[optB88-vdW] Li2TaNbO6 (space group R3), -3% [0001] uniaxial strain (remark: doubtful): electron effective mass = 1.55 m_e
[DFT-PBE] Sn3SiO8 (space group Immm), +1.5% isotropic strain within the (001) plane: electron effective mass = 0.15 m_e
[DFT-PBEsol] AlCu (space group P-6m2), with the lattice vectors of CoCu: density of states within about 0.2 eV of the Fermi level = 0.210 states/eV per atom, mean Fermi velocity = 9.297 10⁵ m/s
[DFT-PBE] ZrSiC2 (space group R3m): density = 4.426 g/cm³, mean distance to the nearest neighbour = 1.982 Å, lattice constant a = 3.313 Å, lattice constant c = 16.97 Å, mean distance from the Zr site to its 4 nearest neighbours = 2.158 Å
[WC] Si11C (space group Cm), [010]–[001] shear strain: +3%: computed band gap = 0.00 eV
[DFT-PBEsol] Rb2Pd3Se4 (space group Fddd): volume = 26.3 Å³/atom
[DFT-PBE] AuSbSe2 (space group P3m1) (remark: doubtful): density of states within about 0.2 eV of the Fermi level = 0.021 states/eV per atom
[DFT-PBE] VNbO4 (space group Cmmm), biaxially strained by +3.6% in the (001) plane, cell otherwise fixed: density of states within about 0.2 eV of the Fermi level = 0.465 states/eV per atom, spin polarisation near the Fermi level = 79.10 %, largest spin moment on one atom = 1.800 μB
[HSE06@PBE] HfO2 (space group P42/nmc), +1% isotropic strain within the (110) plane: computed smallest direct gap = 6.527 eV [observed: unstrained HfO2 (phase not stated): smallest direct gap 5.9 eV]
[DFT-HSE06] Sn2SeTe, sheet: computed smallest direct gap = 0.971 eV
[DFT (LDA)] In3PAs2 (space group C222): formation energy = -0.22 eV/atom
[PET-OMat-S (machine-learned potential)] Mg3Hg3Se5S (space group Cm): volume = 28.1 Å³/atom
[DFT-PBE] SiMo4Ge7 (space group Pm), +1% biaxial strain in the (001) plane: volume = 16.1 Å³/atom
[DFT-PBEsol] Ba2RuNbO6 (space group P4/mmm), +1.5% isotropic strain within the (110) plane: volume = 13.4 Å³/atom
[DFT-PBE] LiTiC2O6 (space group R32): magnetic moment = 0.10 μB/atom
[PBE+D3(BJ)] WReS4 (space group P-6m2): lattice constant a = 3.146 Å, lattice constant c = 12.00 Å, density = 8.042 g/cm³, mean distance to the nearest neighbour = 2.403 Å
[DFT-PBE] Hf2TiCrN4 (space group P2/m), +3% isotropic strain within the (100) plane: magnetic moment = 0.17 μB/atom
[PET-MAD-S 1.6 (machine-learned potential)] BaHF (space group F-43m): formation energy = -2.43 eV/atom
[DFT (LDA)] Mg2Cu3Ag (space group R-3m): formation energy = -0.12 eV/atom
[DFT-PBEsol] TaCrRu2N4 (space group P3m1): magnetic moment = 0.20 μB/atom
[PET-OMat-S (machine-learned potential)] Zn2In2S5, sheet, +1% biaxial strain in its plane: energy relative to the unstrained cell = 1.428 meV/atom, mean in-plane stress, positive in tension = 1.516 N/m
[DFT-PBEsol] TiMoAl4 (space group Amm2), -2% isotropic strain within the (010) plane: volume = 15.0 Å³/atom
[PET-OMat-S+D3(BJ) (machine-learned potential)] BeHgZn2Te4 (space group C2): bulk modulus = 49 GPa
[DFT-PBE] HfZr3O8 (space group Amm2), +1% [100] uniaxial strain: electron effective mass = 0.83 m_e
[MACE-MPA-0 (machine-learned potential)] ScHf4AlN2 (space group P-6m2): volume = 16.5 Å³/atom
[DFT-r2SCAN] Sn7Se6Te (space group C2/m) (remark: doubtful: it includes the strain energy of another functional's geometry): formation energy = -0.39 eV/atom
[DFT-r2SCAN] Si7C (space group P-43m): Poisson's ratio (Hill average) = 0.206, Vickers hardness (empirical estimate) = 12.50 GPa, longitudinal speed of sound in a polycrystal = 9.447 km/s, transverse speed of sound in a polycrystal = 5.746 km/s, elastic Debye temperature = 731.2 K
[DFT-PBE] wurtzite AlSb (space group P63mc), -1.2% isotropic strain within the (0001) plane: energy relative to the unstrained cell = 3.228 meV/atom, mean in-plane stress, positive in tension = -1.423 GPa
[r²SCAN+rVV10] FeInO3 (space group R32), at 4 GPa: computed smallest direct gap = 1.932 eV
[PET-MAD-S 1.6 (machine-learned potential)] BaSrF4 (space group P4/mmm): lowest optical phonon at the zone centre (negative if imaginary) = 111.0 cm⁻¹
[DFT (LDA)] In2GaAlAs4 (space group R3m): formation energy = -0.28 eV/atom
[DFT-PBEsol] Pt3NiGeSi3 (space group Pm), +2% [100] uniaxial strain: density of states within about 0.2 eV of the Fermi level = 0.276 states/eV per atom, energy relative to the unstrained cell = 2.806 meV/atom, uniaxial stress, positive in tension = 2.994 GPa